Simulation summary

At the ωB97M-V//ωB97X-D3(BJ) level, e + B(SiCl<sub>3</sub>)Cl<sub>2</sub> → Cl + B(SiCl<sub>3</sub>)Cl+ + 2e (dissociative ionization, gas phase) (remark: not checked against measurements) shows a thermochemical threshold energy at 0 K of 12.29 eV. At the r2SCAN+rVV10 level, a shorted PbTiO<sub>3</sub>-based FeCAP (P4mm phase, (001) orientation) with Cu(001) electrodes (17 cation planes thick, ending in PbO, fcc Cu strained to fit the film, abrupt single-domain model) (remark: not checked against measurements) shows a lower principal strain of the electrode to fit the film (positive if tensile) of 8.7 % and a higher principal strain of the electrode to fit the film (positive if tensile) of 8.7 %. At the PBE0-D3(BJ) level, gaseous Co2(CO)8 shows a Co-C distance (centre to ligand) of 1.768 Å, an intrinsic atomic orbital charge on the central Co of 0.57 e, a Bader charge on the central Co of 0.55 e and a distance between the two central atoms of 2.583 Å. According to r2SCAN+rVV10, an inhibitor layer of dichlorodimethylsilane (bound by SiMe2Cl2 → SiC2H6* + 2 Cl*) on W (110), bare (supercell area of 1.48 nm²) (remark: this method missed its lab check on layers' densities and losses; its electronic state is in doubt) has a reaction energy per added molecule (from 0 to 0.7 per nm²) of -3.56 eV, a reaction energy per added molecule (from 0.7 to 1.3 per nm²) of -3.63 eV, a reaction energy per added molecule (from 1.3 to 2 per nm²) of -3.19 eV and a reaction energy per added molecule (from 2 to 2.7 per nm²) of -0.88 eV.